Computed values

1. Y2(CN2)3 [C2/m], Ca on Y's site: r²SCAN with HSE06 band edges (remark: further charges may be stable) full width at half maximum of the emission band at 300 K for electron capture at charge 0 0.48 eV
2. Sr2BiInSe5 (strontium bismuth indium selenide) [No. 36], (010) slab, top layer Se, then Se, from the bulk band edges: HSE CBM depth below vacuum 4.3 eV
3. BaTeF6 [Fdd2], (110) surface, ending in 2 F (out of 3 F) over half a plane of F, half a plane of Te, BaF, F, F, half a plane of F, F (out of 3 F) and 2 F, from the bulk band edges: HSE CBM depth below vacuum 2.5 eV
4. MnP-type PtSi, dilute Bi impurity: r²SCAN (remark: it replaces Si) ΔH_sol at saturation 2.18 eV, solute-induced volume change 14.3 Å³ per solute atom
5. PdTe (palladium telluride) [No. 160]: r²SCAN shortest Pd–Te distance 2.69 Å
6. Bi2Al4O9 [Pbam], F on O's site, site 4g at 0.14 0.07 0: r²SCAN with HSE06 band edges (remark: further charges may be stable) ZPL position for hole capture by a center of charge 0 3.53 eV, dFC (hole capture, initial charge state 0) 1.19 eV, avg. phonon energy (h⁺ capture at q = 0) 42 meV, lower limit on the Huang–Rhys factor for hole capture by a center of charge 0 28.3, classical NMP hole-capture barrier (initial charge state 0) 1.16 eV, emission maximum assuming radiative hole capture by a center of charge 0 2.34 eV
7. Ba3CoRu2O9 (barium cobalt ruthenium oxide) [No. 63], (001) slab, top layer half a layer of Co, then BaO3: r²SCAN+U E − E_VBM of occupied surface states 0.31 eV, tensile surface stress τ averaged over in-plane directions -0.7 N/m
8. HfFe4Al8 [I4/mmm], (110) surface, ending in 2 Fe over 2 Al: r²SCAN electron work function 4.1 eV
9. Ba2OTe [No. 129], oxygen-on-tellurium antisite: r²SCAN+rVV10 with HSE06 band edges full width at half maximum of the emission band at 300 K for electron capture at charge +1 0.44 eV
10. LuBiO4 (lutetium bismuth oxide) [No. 15], neutral oxygen vacancy, site 8f at 0.18 0.28 0.67, O-rich: r²SCAN ΔEf without atomic relaxation 2.49 eV, ΔM_net 0.0 μ_B
11. La2MgCo intermetallic [No. 12], (20-1) slab, top layer La, then Mg: r²SCAN E_surf 0.5 J/m²
12. HfZrO4 (hafnium zirconium oxide) [No. 7], pair made of a strontium dopant on a hafnium site and a strontium dopant on a hafnium site, an ordered alloy: PBE0 (remark: Sr_Hf–Sr_Hf(-4) can rearrange into a lower defect) association energy (positive means attraction) for Sr_Hf^2- + Sr_Hf^2- → (Sr_Hf–Sr_Hf)^4- -0.70 eV
13. Pd25Ge9 (palladium germanide) [No. 147], (10-10) slab, top layer 2 Pd, then Pd3Ge3 and, on the other side, top layer Pd, then Pd and Pd: r²SCAN average surface energy of the two slab faces 1.41 J/m², mean direction-averaged surface stress (tensile positive) 2.2 N/m
14. ScSbSe3(001) slab [No. 11], top layer Se, then Se and Sb, from the bulk band edges: r²SCAN+rVV10 CBM depth below vacuum 4.6 eV
15. SrTiN2 (strontium titanium nitride) [No. 129], nitrogen self-interstitial: r²SCAN with HSE06 band edges (+/0) thermodynamic transition level above the valence band edge 0.82 eV, (+/0) thermodynamic transition level below the conduction band edge 1.14 eV
16. CaV2O6 (calcium vanadium oxide) [No. 12], hole self-trapping: r²SCAN polaron self-trapping energy 0.50 eV, trap level above the valence band edge 1.40 eV, lattice distortion energy 0.90 eV